First-principles data

Q: What does DFT (r2SCAN) give for the Co-Ni compound CoNi2 [P-3m1, no. 164]?
A: The maximum local magnetic moment is 1.99 μ_B, the saturation magnetic polarisation Js is 1.21 T, the unsigned degree of spin polarisation at EF is 72 % and the energy by which FM order is favored over the best competing order is 29 meV per magnetic atom.